First-principles data

Crystal	Symmetry	Case	Functional	Result
Ge5Si3C6	Cm	Sb substituting for Ge (site 4 of 5), 1 in 15	GFN1-xTB (tight binding)	density of states within about 0.4 eV of the Fermi level 0.147 states/eV per atom
La<sub>2</sub>OS<sub>2</sub>(010) surface	Cmc2<sub>1</sub>	7.6 Å film	HSE06 hybrid DFT	mean distance to the nearest neighbour 2.535 Å; distance between the film's outermost nuclei 6.098 Å; shortest distance between two atoms 2.220 Å
ScTaS4	P2/m	sheet, 2 layers	r²SCAN-L	electron affinity 5.86 eV
In<sub>15</sub>HfPt<sub>24</sub>	P-6m2	-	HSE06 hybrid DFT	density of states within about 0.4 eV of the Fermi level 0.188 states/eV per atom
Al<sub>2</sub>SrSe<sub>4</sub>	Cccm	point defect Ge<sub>Al</sub>, 1 in 16	MACE-MPA-0 (machine-learned potential)	substitution energy 2.06 eV
Ca2BiSb	R3m	(11-20) surface, 4.9 Å film	r2SCAN meta-GGA	computed smallest direct gap 0.464 eV
Mo<sub>3</sub>N<sub>2</sub>(10-11) surface	R-3c	4.2 Å film	r²SCAN+SOC	density of states within about 0.2 eV of the Fermi level 0.544 states/eV per atom
KMg3CdP3	Pmm2	-	r2SCAN meta-GGA	computed band gap 1.46 eV
CdCN<sub>2</sub> (cadmium cyanamide)	R-3m	(10-10) facet, 6.1 Å film	PET-MAD-S 1.6 (machine-learned potential)	surface energy 0.72 J/m2
FeMgRb<sub>2</sub>H<sub>6</sub>	P-3m1	-	PET-OMat-S (machine-learned potential)	energy of formation -0.25 eV/atom
In<sub>3</sub>P<sub>2</sub>As	Cc	-	r2SCAN meta-GGA	volume 26.6 Å³/atom
SrRh2As2	P21/c	(001) surface, 8.4 Å film	DFT (PBEsol)	computed band gap 0.00 eV